Simulation summary

* unsupported (101) nanosheet comprising 4 cationic layers of orthorhombic Pca21-ZrO2, P ∥ c, 1×2 cell, 1 O²⁻ moved (P− face → P+ face) per 74 Å²: r2SCAN+rVV10 (remark: not checked against measurements; it may have no barrier to the lower form; only metastable; the k-mesh can miss a band edge) electron affinity (from the bulk band edge, polarization's positive face) 2.46 eV, electron affinity (from the bulk band edge, polarization's negative face) 2.50 eV
* freestanding (110)-oriented monoclinic Hf0.5Zr0.5O2 (P21/c) thin film with a thickness of 8 cation layers, Hf and Zr occupying alternate planes, -1.5% equibiaxial strain, adsorbate-free: HSE06 on r2SCAN+rVV10 geometries (remark: not checked against measurements; the k-mesh can miss a band edge) electron affinity (from the bulk band edge, face with the higher vacuum level) 1.34 eV, electron affinity (from the bulk band edge, face with the lower vacuum level) 1.31 eV
* a free-standing (112) film of 8 cation layers cut from tetragonal (P42/nmc) HfO2, indexed on a 3.6 × 3.6 × 5.2 Å cell, at -3% biaxial strain, bare: one-shot HSE06 on r2SCAN+rVV10 orbitals and geometries (remark: not checked against measurements; it may have no barrier to the lower form; only metastable; the k-mesh can miss a band edge) electron affinity (from the bulk band edge, mean of both faces) 1.64 eV